- NiAl4GeO9 (Cc), (010) surface: r2SCAN+U surface formation energy 1.94 J/m²
- Cu3As (P63cm), (10-10) surface: r2SCAN+rVV10 (remark: perhaps lowered by a distortion) surface formation energy 0.94 J/m²
- Ga4 Ge5 La2 Lu10 Mg9 O48 Ta2(101) (I-4, tetragonal): r2SCAN meta-GGA (remark: may be polar) surface formation energy 1.67 J/m²
- Au1 Co1 O2(0001) (P6_3/mmc, hexagonal), no spin: r2SCAN+rVV10 (remark: may be polar) surface formation energy 1.61 J/m²